{"compound": "BeCdSSe", "space_group": "P3m1, #156", "method": "MACE-MPA-0 (machine-learned potential)", "incompressibility [GPa]": 58}
{"compound": "MgCuF4", "space_group": "P21/c, #14", "method": "DFT-PBEsol", "incompressibility [GPa]": 93}
{"compound": "Sc2Co5IrB4", "space_group": "Cmmm", "method": "PET-OMat-S (machine-learned potential)", "incompressibility [GPa]": 223}
{"compound": "TiCu3", "space_group": "Pm-3m, #221", "method": "EAM (force field)", "incompressibility [GPa]": 74}
{"compound": "LaFBrI", "space_group": "R3m, #160", "method": "rVV10", "incompressibility [GPa]": 30}
{"compound": "PbGe7", "space_group": "P-4m2, #115", "method": "optB86b-vdW", "incompressibility [GPa]": 53}
{"compound": "Zn2CoNi", "space_group": "C2/m, #12", "method": "SevenNet-l3i5 (machine-learned potential)", "incompressibility [GPa]": 126}
{"compound": "AuCl", "space_group": "I41/amd", "method": "DFT-PBEsol", "incompressibility [GPa]": 18}
{"compound": "Y2Sc2Sn2N", "space_group": "I4/mmm, #139", "method": "DFT-PBEsol", "incompressibility [GPa]": 88}
{"compound": "A15 V3Pd", "method": "DFT-r2SCAN", "incompressibility [GPa]": 213}
{"compound": "TaNb2Mo5", "space_group": "I4/mmm, #139", "method": "PET-OMat-S (machine-learned potential)", "incompressibility [GPa]": 224}
{"compound": "HfAuAl", "space_group": "P-6m2, #187", "method": "PET-MAD-S 1.6 (machine-learned potential)", "incompressibility [GPa]": 144}
{"compound": "Al7P5As2", "space_group": "R3m, #160", "method": "DFT-PBEsol", "incompressibility [GPa]": 82}
{"compound": "BaHfTe3", "space_group": "R-3c, #167", "method": "MACE-MPA-0 (machine-learned potential)", "incompressibility [GPa]": 46}
{"compound": "PtCo3Si4", "space_group": "R3, #146", "method": "DFT-r2SCAN", "incompressibility [GPa]": 237}
{"compound": "CsPS2", "space_group": "R-3m, #166", "method": "MACE-MPA-0 (machine-learned potential)", "incompressibility [GPa]": 37}
{"compound": "Sr5N2S2", "space_group": "C2/m, #12", "method": "DFT-PBEsol", "incompressibility [GPa]": 53}
{"compound": "Nb2MoPd", "space_group": "P4/mmm, #123", "method": "DFT-PBEsol", "incompressibility [GPa]": 213}
{"compound": "Cd3SnS2Se2", "space_group": "Cmmm, #65", "method": "PET-MAD-S 1.6 (machine-learned potential)", "incompressibility [GPa]": 64}
{"compound": "MnTlAl2", "space_group": "I4/mmm, #139", "method": "PET-OMat-S (machine-learned potential)", "remark": "not the ground state", "incompressibility [GPa]": 25}
{"compound": "HfAlC2", "space_group": "P4/mmm", "method": "PET-MAD-S 1.6 (machine-learned potential)", "incompressibility [GPa]": 240}
{"compound": "Ag2Al2Se3Te", "space_group": "C2, #5", "method": "DFT-PBEsol", "incompressibility [GPa]": 58}
{"compound": "YGaF6", "space_group": "Fm-3m, #225", "method": "DFT-PBEsol", "incompressibility [GPa]": 95}
{"compound": "TiNbZn6", "space_group": "P4/mmm, #123", "method": "DFT-PBEsol", "incompressibility [GPa]": 127}